A S substitutional on As neighboring a Cu substitutional on Ga in ZB GaAs (charge -1, atom: Cu with 1 S at 2.35 Å and 3 As at 2.37 Å, part of the defect) was studied in r2SCAN, where its ground-state Bader charge of Cu equals 0.27 e.
A surface Cu atom (bonded to 9 Cu, and to W of the adsorbate; 0.1 Å below the adsorbate-free surface's top heavy atom) beside reacted WO2Cl2 (split into ClO2W (on Cu) and Cl (on Cu)) on bare Cu(111) (coverage 1.14 per nm²) was studied in r²SCAN on r²SCAN+rVV10 geometries (remark: other products may be lower), where its Bader charge on Cu in the ground state equals -0.20 e and its net Bader charge of the core-ionized copper atom, core-hole charge included equals 0.29 e.